DFT results

| Compound | Symmetry | System | Theory | Remark | Result |
|---|---|---|---|---|---|
| monoclinic Ga2O3 | - | N–S defect pair (NO–SO), charge -1, on the O site with 4 Ga at 1.87 to 2.07 Å and the O site with 3 Ga at 1.84 to 1.94 Å, atom: Ga with 4 O at 1.96 to 2.08 Å, 1 N at 1.99 Å and 1 S at 2.31 Å, 2.0 Å from the defect | r2SCAN | - | Ga Bader charge q (ground state) 1.85 e; Bader charge difference Δq of Ga (defective minus pristine crystal) -0.15 e |
| Ga at an Ta site in a-Ta50C25N25 | - | mean across local environments, one per site | r2SCAN | a learned potential made the glass | electrons lost by Ga according to Bader charge analysis 0.56 e; volume of the Bader basin of Ga 13.1 Å3; m_Ga 0 μ_B; distance from Ga to its nearest neighbor 2.09 Å |
| zinc-blende GaAs | F-43m | Te atom occupying an As lattice site (TeAs), charge +1, atom: Ga with 3 As at 2.43 Å and 1 Te at 2.68 Å, 2.7 Å from the defect | r2SCAN | - | Ga Bader charge q (ground state) 0.65 e; Bader charge difference Δq of Ga (defective minus pristine crystal) -0.02 e |
| interstitial Ga in amorphous Ru37Ta37N26 | - | geometry-optimized from the largest cavities, site average | r2SCAN | a learned potential made the glass | electrons lost by Ga at the lowest-barrier hop's transition state (Bader analysis) -0.02 e; volume assigned to gallium by Bader partitioning at the transition state of the lowest-activation-energy hop 14.4 Å3; Ga magnetic moment at the saddle point of the easiest hop 0 μ_B; shortest interatomic distance to Ga at the saddle point of the minimum-barrier jump 2.25 Å |